HSE06 gives RbIn3S5 in P2/m a calculated bandgap of 2.11 eV.
r2SCAN gives SrCo₂Sb₂ in I4/mmm a calculated bandgap of 0.00 eV.